Simulation summary

* SrGa$_2$O$_4$ (P2$_1$/m): r2SCANh magnetic moment 0.0 μB/atom